[r2SCAN+rVV10] MoSTe, two-dimensional crystal: computed bandgap = 1.13 eV
[PET-OMat-S (machine-learned potential)] MoSiC2 (P63mc), Sb-on-Si substitution, 1 in 8: substitution energy E_sub = 2.88 eV
[PBEsol] CoCuSi4 (cobalt copper silicide) (R-3m), (11-20) slab, 3.8 Å film: surface energy = 1.42 J m⁻²
[PBEsol] AlBN2 (Cm), (010) slab, 5.4 Å film: computed Eg^dir = 2.295 eV
[LDA] Ge2SiC (R3m), P-on-Si substitution, 1 in 7: unit cell dimension a = 3.537 Å, c = 17.57 Å, d_avg (doped site to nearest atom) = 1.832 Å, ΔV/V (per-atom volumes) = -0.062 %
[r²SCAN] intermetallic RbFe2Bi2 (I4/mmm), Sb-on-Bi substitution, 25% Sb: near-Fermi-level density of states (DOS, window half-width ≈ 0.4 eV) = 0.450 states/eV per atom, spin polarization ratio near the Fermi energy = -24.94 %, net spin magnetisation per cell = 10.13 Bohr magnetons, maximum spin magnetic moment on a single atom = 2.649 Bohr magnetons
[PBEsol] FeSi-type MnSi, (001) slab, 6.8 Å film: magnetic moment = 0.86 μ_B/atom
[PBE+D3] intermetallic Cu3Al4 (C2/m), (100) slab, 13.1 Å film: WF = 4.23 eV
[HSE06] AlNbN2Br2 (Pm): computed bandgap = 2.00 eV
[MS2] hR6-CaSi2, neutral Si self-interstitial, 24-atom cell, Si-rich (remark: doubtful: it includes the strain energy of another functional's geometry): ΔEf = 2.85 eV
[PBE] tetragonal GeAs: formation energy per atom = 0.04 eV per atom
[PBE] MoRuCoPtSi8 (P2/m): computed bandgap = 0.00 eV